1. triclinic C18H12F4 (P-1, No. 2): GLLB-SC calculated band gap 2.24 eV
2. orthorhombic Ti2Ni7 (Fmmm, No. 69): r²SCAN calculated band gap 0.00 eV
3. rhombohedral Hg4SnSe2Te3 (R3m, No. 160): HSE06 calculated band gap 0.00 eV
4. SrCaMg4Al4N8 (P1): DD-RSH-CAM calculated band gap 3.93 eV
5. rhombohedral RbLaSe2 (R-3m, No. 166), on the lattice of RbLaS2: sX-LDA calculated band gap 2.30 eV
6. monoclinic NaLi2Ba3SbBi2 (Cm, No. 8): HSE06 calculated band gap 1.17 eV
7. monoclinic Ru3Ni3Ge2Si2 (Cm, No. 8): r2SCAN+rVV10 calculated band gap 0.00 eV
8. tetragonal CuMo8 (I4/mmm, No. 139), on the lattice of TiMo8: HSE06 calculated band gap 0.00 eV